Simulation summary

DFT-PBEsol run on tetragonal B2PbSe4 (I422), (100) facet, d_slab = 3.7 Å finished: surface energy = 0.32 J/m²
EAM (force field) run on monoclinic Au5Cu2 intermetallic (C2/c), (100) facet, d_slab = 12.6 Å finished: surface energy = 1.66 J/m²
WC run on orthorhombic NbW intermetallic (Cmmm), (010) facet, d_slab = 9.1 Å (remark: doubtful: it includes the strain energy of another functional's geometry) finished: surface energy = 2.89 J/m²
GAM run on V3Ir (Fm-3m), (110) surface, 8.4 Å film (remark: doubtful: it includes the strain energy of another functional's geometry) finished: surface energy = 3.15 J/m²
MS-PBEl run on tetragonal yttrium scandium antimonide YScSb (P4/nmm), (100) facet, d_slab = 10.7 Å (remark: doubtful: it includes the strain energy of another functional's geometry) finished: surface energy = 1.16 J/m²
DFT-PBEsol run on TiNbWAl (P4mm), (110) surface, 6.9 Å film finished: surface energy = 2.47 J/m²
DFT (r2SCAN) run on Sc3RhPd2Ga3 (P-62m), (10-10) surface, 6.3 Å film finished: surface energy = 1.72 J/m²
r2SCAN+SOC run on cubic rubidium niobium chloride Rb2NbCl6 (Fm-3m), (111) facet, d_slab = 23.0 Å (remark: doubtful: it includes the strain energy of another functional's geometry) finished: surface energy = 0.09 J/m²